Task: estimate the hybrid DFT (HSE06) result for CrCa$_{2}$N$_{3}$ in P$\bar{1}$, No. 2.
Answer: electronic contribution to the dielectric constant 5.86, refraction index 2.42, birefringence magnitude 0.437, normal-incidence reflectance below the band gap 0.173 and electronic contribution to the polarizability 12.0 Å³ per formula unit

Q: What does DFT (r2SCAN) give for ScGd$_{3}$O$_{6}$ in Cmc2$_{1}$, No. 36?
A: The root-mean-square displacement of Gd along one axis at 298 K is 0.068 Å, the root-mean-square displacement of Sc along one axis at 298 K is 0.070 Å and the root-mean-square displacement of O along one axis at 298 K is 0.083 Å.

Task: estimate the DFT (r2SCAN) result for titanite-type CaGe$_{2}$O$_{5}$ in C2/c, No. 15.
Answer: linear strain along a (%) per 1% increase in volume 0.54, per cent change in b-axis length for a unit-cell volume change of 1 per cent 0.22 and percentage change in lattice constant c for a volume change of 1% 0.39

Q: What does r²SCAN+U give for AlCrSnO6 in P42nm (remark: may be too low, without LO-TO splitting)?
A: The phonon cut-off frequency ν$_{max}$ is 792 cm⁻¹.

Q: What does r²SCAN with spin–orbit coupling give for hole transport in TlF in Pbcm, No. 57?
A: The thermoelectric power at 300 K and a carrier density of 1e+18 cm⁻³ is 729 uV/K, the thermoelectric power at 300 K and a carrier density of 1e+19 cm⁻³ is 531 uV/K, the thermoelectric power at 300 K and a carrier density of 1e+20 cm⁻³ is 337 uV/K and the thermoelectric power at 300 K and a carrier density of 1e+21 cm⁻³ is 169 uV/K.

Task: estimate the r²SCAN+rVV10 result for InAgGeTe$_{4}$ in I$\bar{4}$, No. 82 (temp. 600 K).
Answer: 50% thermal conductivity accumulation frequency 26 cm⁻¹ and 90% thermal conductivity accumulation frequency 47 cm⁻¹

Q: What does DFT (r2SCAN) give for D022 TaPd3 in I4/mmm?
A: The average Ta vibrational frequency ω$_{av}$ is 114 cm⁻¹ and the average Pd vibrational frequency ω$_{av}$ is 154 cm⁻¹.

Task: estimate the DFT (r2SCAN) result for Cu2ZnGeSe4 in I-4.
Answer: elastic constant C$_{16}$ 0.4 GPa

Q: What does hybrid DFT (HSE06) give for hole transport in pyrochlore Ti$_{2}$Tb$_{2}$O$_{7}$?
A: The thermoelectric power at 600 K and a carrier density of 1e+18 cm⁻³ is 779 uV/K, the thermoelectric power at 600 K and a carrier density of 1e+19 cm⁻³ is 581 uV/K, the thermoelectric power at 600 K and a carrier density of 1e+20 cm⁻³ is 383 uV/K and the thermoelectric power at 600 K and a carrier density of 1e+21 cm⁻³ is 188 uV/K.

Task: estimate the DFT (r2SCAN) result for D022 Al$_{3}$Ti (temp. 300 K).
Answer: phonon frequency at 50% of cumulative κ$_{lat}$ (grain size 100 nm) 222 cm⁻¹ and phonon frequency at 90% of cumulative κ$_{lat}$ (grain size 100 nm) 301 cm⁻¹

Q: What does DFT (r2SCAN) give for BaCa4Co2N4 in P4/ncc?
A: The isochoric specific heat capacity (298 K) is 0.494 J/(g K).

Task: estimate the DFT (r2SCAN) result for Ba$_{2}$Na$_{3}$B$_{6}$O$_{12}$F in P6$_{3}$/m, No. 176.
Answer: F$_{vib}$ including zero-point energy at 50 K 97 meV per atom, F$_{vib}$ including zero-point energy at 100 K 95 meV per atom, F$_{vib}$ including zero-point energy at 200 K 85 meV per atom, F$_{vib}$ including zero-point energy at 298 K 69 meV per atom, F$_{vib}$ including zero-point energy at 600 K -11 meV per atom and F$_{vib}$ including zero-point energy at 1000 K -168 meV per atom